Crystal & Space group & Case & Functional & Remark & Result \\
\hline
amorphous ternary oxide containing gallium and zinc in a mole ratio of 1 to 5 & - & Zn atom (bonded to 4 O; 3.76 Å from the defect) at an O vacancy holding one H (charge +1; as H on metal; the missing O was bonded to 4 Zn; nearest metals Zn at 1.6 Å, Zn at 2.0 Å, Zn at 2.1 Å, Zn at 2.9 Å and Zn at 3.5 Å) & HSE06 on r²SCAN geometries & such values missed their lab check; a learned potential made the glass; the sign means little, as η is near 1 & C_Q (e²qQ/h) of ⁶⁷Zn -24.1 MHz \\
anatase-type TiO$_{2}$ containing 1 interstitial H and 1 Ti-site Nd for every 16 formula units & - & lowest arrangement found, stress-free, space group Pm, the ideal anatase cell's axes a ≤ b & PBEsol on r²SCAN+rVV10 geometries & not checked against measurements & ⟨Z*$_{aa}$⟩ of O -3.11 e; mean Born effective charge Z*$_{bb}$ of O -3.04 e; mean Z*$_{cc}$(O) -2.71 e; ⟨Z*$_{aa}$⟩ of H 0.66 e; mean Born effective charge Z*$_{bb}$ of H 0.43 e; mean Z*$_{cc}$(H) 0.38 e \\
Zn$_{2}$SnO$_{4}$ (P$_{4122}$) doped with 3.1×10^21 cm^-3 Mo on Zn sites (12.5% substitution) & - & periodic array of neutral dopants, site beside 6 O, at the undoped r2SCAN lattice & r2SCAN & not checked against measurements & spin–orbit coupling (SOC) contribution to the Fermi level position above the conduction band bottom for rigid-band filling of the pure host to the same electron density -0.001 eV \\
Pt_Ta in a-TaN & - & mean over sites & PBEsol on r²SCAN geometries & not checked against measurements; a learned potential made the glass; some hops don't start from their lowest state; only 2 sites gave a value; sites were chosen for an easy hop of the host's atom & binding energy of the solute–V_Ta pair at neighbouring sites (positive = bound) -0.04 eV \\
a-Si$_{4}$O$_{5}$N$_{2}$ & - & reaction Si-O + HCl → Si-Cl + H-O of one molecule with one Si-O bond, mean over 3 typical bonds & PBE0-D3(BJ) on r²SCAN+rVV10 geometries & the same calculation in r2SCAN+rVV10 missed its lab check on reaction energies; a learned potential made the glass; many such bonds gave no path; at some sites the attacked bond doesn't fully break & reaction energy ΔE referenced to the isolated molecule and the bare glass, negative if favorable 1.28 eV \\
NiSi & Pnma, orthorhombic & randomly distributed substitutional In on Si sites, 3.1 per 100 lattice sites, or 6% of the Si sites & PBEsol & - & Fermi-level DOS per atom 0.27 states/(eV atom) \\
NiSi$_{2}$ & Fm$\bar{3}$m, cubic & lanthanum diffusion by exchange with a vacancy, on Si's site, paired with a vacancy of Si, rich limits set by the pure elements or spontaneous vacancies, ignoring other compounds & RPBE on r²SCAN geometries & the same calculation in r2SCAN missed its lab check; an upper bound; diffusion in real samples may be far faster & Ni-rich activation energy for diffusion via equilibrium vacancies -0.82 eV; Si-rich activation energy for diffusion via equilibrium vacancies -0.35 eV \\
Cu$_{2}$O(111) at zero adsorbate coverage & - & reaction CuCl(py)* + pyridine(g) → CuCl(py)2* (py = pyridine) at a top Cu atom (originally bonded to 1 O), 1.24 nm² cell & r²SCAN+rVV10 & not checked against measurements; another spin state is close in energy; crowded by its periodic images; its electronic state is in doubt & ΔE$_{uptake}$ of the ligand -1.24 eV \\
Ir & Fm-3m & adsorbed atomic O on the (111) surface, unreconstructed, with the B step (close-packed, with a triangular microfacet), on the vicinal (332) surface with terraces 12.5 Å wide, one O per 8.1 Å of step, with O in the terrace's middle, in an fcc hollow, bonded to 3 Ir of the terrace & PBEsol & - & Δz above the unrelaxed top layer of the terrace 1.28 Å; closest O-Ir contact 2.05 Å \\
monoclinic Ga$_{2}$O$_{3}$ & - & complex of calcium substituting for gallium and an oxygen vacancy defect, on the Ga site with 4 O neighbours at a mean 1.84 Å and the O site with 3 Ga neighbours at a mean 1.91 Å, net spin 2 μB at charge +3 and 1 μB at charge +2 & r2SCAN & one charge would lose its carrier to a band & mass-weighted atomic displacement between the relaxed +3 and +2 charge states 2.26 amu^½ Å; largest atom displacement on changing charge state, +3/+2 0.21 Å \\
m-ZrO$_{2}$ & - & complex of nitrogen substituting for oxygen and titanium substituting for zirconium, charge +2, spin 1/2, on the O site with 3 Zr at a mean 2.09 Å, about C1 symmetry, nucleus: Zr with 6 O at 2.05 to 2.27 Å and 1 N at 2.37 Å, 2.37 Å from the atom with the most spin & HSE06 & - & net spin within the atom's Voronoi cell -0.004 electrons; s-orbital spin population in the atom's PAW sphere -0.001 electrons; integrated d spin density inside the atomic PAW sphere -0.004 electrons \\
second transition state in the aqueous cleavage of the Si-O bond of Si(OSiH3)2(OH)-OSiH3 (a cluster model of SiO2) by HF with HCl & - & 3 further explicit waters, etchant at 1 mol/L, its parts already together, associative path; at this point: H transfer & B3LYP-D4/C-PCM & - & magnitude of the imaginary wavenumber 320 cm⁻¹ \\
AlAs & - & arsenic vacancy defect, net spin 0 μB at charge +1 and 1 μB at charge 0 & DD-r²SCAN & one charge is never the lowest (negative U); such values missed their lab check & relaxation energy in charge state +1, from the equilibrium geometry of charge state 0 0.60 eV; Huang–Rhys factor on the q = +1 potential energy surface, starting from the q = 0 structure 39; effective phonon energy ħΩ in charge state +1, along the +1/0 configuration coordinate 15 meV; relaxation energy in charge state 0, from the equilibrium geometry of charge state +1 0.48 eV; Huang–Rhys factor on the q = 0 potential energy surface, starting from the q = +1 structure 31; effective phonon energy ħΩ in charge state 0, along the +1/0 configuration coordinate 15 meV \\
amorphous ternary oxide containing gallium and zinc in a mole ratio of 5 to 1 & - & O atom (bonded to 2 Ga and 1 Zn at 1.83 to 2.05 Å) (the lower in coupling of 2 such), defect-free, quenched sample 4 & HSE06 on r²SCAN geometries & such values missed their lab check; a learned potential made the glass & C_Q (e²qQ/h) of ¹⁷O 5.08 MHz \\
β-Si$_{3}$N$_{4}$ & - & selenium substituting for nitrogen, charge +2, spin 1/2, on the N site with 3 Si at a mean 1.73 Å, about C3h symmetry, nucleus: Si with 4 N at 1.72 to 1.78 Å, 3.39 Å from the atom with the most spin, mean of 6 alike & HSE06 & the isotropic part lacks core polarization & ²⁹Si A-tensor principal component of least magnitude 5.45 MHz; ²⁹Si principal hyperfine coupling constant (intermediate in magnitude) 6.66 MHz; largest-magnitude principal value of the ²⁹Si hyperfine tensor 6.97 MHz \\
cleavage of CH$_{3}$CH(CH$_{3}$)OH* into CH$_{3}$CH(CH$_{3}$)O* and H* on the (0001) face of ruthenium predosed with 3.1 Me-amd per square nanometre & - & 1.59 nm² cell, Me-amd: N,N'-dimethylacetamidinate & harmonic transition-state theory on RPBE//rev-vdW-DF2 & may be too fast, as any rise to the separated fragments isn't counted & log10 γ (reaction probability per gas-phase collision with the surface, no blocking by the layer, 300 °C) -23.9 \\
Nb$_{4}$N$_{3}$ & I4/mmm, tetragonal & tantalum diffusion by exchange with a vacancy, on Nb's site, paired with a vacancy of Nb & r2SCAN & not checked against measurements & E$_{b}$(solute–vacancy), with E$_{b}$ > 0 for attraction 0.07 eV \\
amorphous In-Zn oxide (In:Zn = 1:2) & - & O atom (of a hydroxyl; neighbours Zn at 1.92 Å (which has 4 O), Zn at 2.02 Å (4 O), In at 2.34 Å (6 O); H at 1.031 Å; 1.03 Å from the defect) at interstitial H (charge +1; as a hydroxyl; nearest metals Zn at 2.3 Å, Zn at 2.4 Å, Zn at 2.5 Å, In at 2.6 Å and Zn at 2.7 Å), 1 eV broadening, energy scale calibrated to ZnO's measured peak & r²SCAN with half a core hole & such values missed their lab check; a learned potential made the glass; includes a lasting rearrangement of the glass & O K-edge XANES onset energy at σ = 0.25 Mb 533.47 eV; centroid energy of the O K-edge absorption spectrum between 528 and 548 eV 540.07 eV; energy position of peak 1 of 2 in the O K-edge X-ray absorption near-edge structure 536.0 eV; photon energy of O K-edge absorption peak 2 of 2 541.1 eV \\
BP & F$\bar{4}$3m, cubic & in tension along [110], other stresses relaxed & r2SCAN & - & transverse strain along [001] at 1% tensile strain -0.2 %; transverse strain along [001] at 2.5% tensile strain -0.5 %; transverse strain along [001] at 5% tensile strain -1.0 %; transverse strain along [001] at 7.5% tensile strain -1.5 %; transverse strain along [001] at 10% tensile strain -2.1 %; transverse strain along [001] at 12.5% tensile strain -2.6 % \\
Al-doped wurtzite ZnO with Al on 4.17% of cation sites and charge-compensating vacancies on 2.08% of cation sites & - & stress-free, one quasi-random Zn45Al2O48 cell & LDA & not checked against measurements & ε$_{⊥}$(0) relative to c at fixed strain 9.24; static dielectric constant parallel to c at constant strain, ε$_{∥}$^S 9.92 \\
zinc-blende GeSi & F-43m & S on Ge's site, ordered model, neutral, 1e20 defects/cm³, 300 K, relaxation-time approximation & r²SCAN + T-matrix and Boltzmann transport & this method missed its lab check; rough, as its electronic state depends on the k-points; the real, disordered material conducts heat much less well; rough, as a distortion around the defect is nearly unstable; sensitive to a small gap between the defect's levels & vibrational frequency below which modes carry 50% of the phonon heat flux 3.0 THz; phonon mean-free-path threshold below which 50% of heat conduction occurs 34 nm \\
alpha-quartz SiO$_{2}$ & P3$_{2}$21, trigonal & iridium interstitial defect, charge 0, spin 1/2, about C1 symmetry, nucleus: O with 2 Si at 1.61 to 1.63 Å, 2.71 Å from the atom with the most spin & DD-PBE0 on HSE06 geometries & - & isotropic ¹⁷O hyperfine constant A$_{iso}$ -43.9 MHz; ¹⁷O anisotropic hfi parameter (A∥ − a)/2 -5.02 MHz; ¹⁷O C$_{Q}$ -5.41 MHz; net spin within the atom's Voronoi cell 0.046 electrons \\
Cl-modified Cu(100) (1.0 Cl nm⁻² added to the bare surface) & - & recoil ejection of Cu from the surface, kick along the outward normal to the Cu atom, which has 8 Cu-Cu and 1 Cu-Cl bonds to the surface and lies 1.67 Å below the highest atom, 1.01 nm² cell at 0 K, one trajectory after a recoil of 5.337 eV & r²SCAN molecular dynamics & - & mag. moment on the Cu (atomic spheres, 143.52 fs) 0.24 Bohr magnetons; mag. moment on the Cu (atomic spheres, 188.17 fs) 0.28 Bohr magnetons \\
2H-MoSe$_{2}$ & - & nickel substituting for molybdenum, in the growth that favours it most, with chemical potentials relative to the elements of -0.5 eV for Ni and -1.7 eV for Mo & r²SCAN+rVV10 with HSE06 band edges & not checked against measurements & ΔE$_{f}$(q = +1) with the Fermi energy at the VBM 2.49 eV; ΔE$_{f}$(q = 0) with the Fermi energy at the VBM 2.67 eV; ΔE$_{f}$(q = -1) with the Fermi energy at the VBM 3.29 eV; ΔE$_{f}$(q = -2) with the Fermi energy at the VBM 4.46 eV; formation energy (E$_{F}$ = E$_{g}$/2) 2.60 eV \\